{"formula": "PtLa4Se3", "sg": "Cmmm, no. 65", "case": "uniaxial strain ∥ [010]: +0.5%", "xc": "vdW-DF", "density of electronic states g(E) within roughly 0.2 eV on either side of the Fermi level [states/eV per atom]": 0.734}
{"formula": "Cu3In2Sn3", "sg": "R-3m", "case": "on the lattice of Ag3In2Sn3", "xc": "DFT-LDA", "remark": "doubtful", "density of electronic states g(E) within roughly 0.2 eV on either side of the Fermi level [states/eV per atom]": 0.351}
{"formula": "AgZr2Hf", "sg": "P4/mmm, no. 123", "case": "(110)-plane biaxial strain: +2%, cell clamped out of plane", "xc": "r2SCAN meta-GGA", "density of electronic states g(E) within roughly 0.2 eV on either side of the Fermi level [states/eV per atom]": 0.838, "mean Fermi speed [10⁵ m/s]": 2.687, "total energy per atom referenced to zero strain [meV atom⁻¹]": 11.79, "mean in-plane normal stress in the tension-positive convention [GPa]": 4.293}
{"formula": "MnV7", "sg": "I4/mmm, no. 139", "xc": "DFT (PBEsol)", "density of electronic states g(E) within roughly 0.2 eV on either side of the Fermi level [states/eV per atom]": 1.360}
{"formula": "Ru6AgCu", "sg": "C2/m", "case": "on the lattice of Co6AgCu", "xc": "HSE06 hybrid DFT", "density of electronic states g(E) within roughly 0.2 eV on either side of the Fermi level [states/eV per atom]": 0.951}
{"formula": "Al5NiPtBa", "sg": "Imm2, no. 44", "xc": "DFT-LDA", "density of electronic states g(E) within roughly 0.2 eV on either side of the Fermi level [states/eV per atom]": 0.323}
{"formula": "Ir2MoTiY", "sg": "I-4m2, no. 119", "xc": "HSE03", "density of electronic states g(E) within roughly 0.2 eV on either side of the Fermi level [states/eV per atom]": 0.600}
{"formula": "V2Fe3Al", "sg": "P4/mmm", "xc": "WC", "density of electronic states g(E) within roughly 0.2 eV on either side of the Fermi level [states/eV per atom]": 0.849, "electron spin polarization in an energy window around EF [%]": 52.43, "largest on-site spin moment [μ_B]": 0.888, "magnetocrystalline anisotropy energy (positive for an easy axis) [meV atom⁻¹]": -0.002, "magnetocrystalline anisotropy constant K (K > 0 for an easy axis) [MJ/m³]": -0.035, "M_orb for the most magnetic atomic species [μ_B]": 0.006}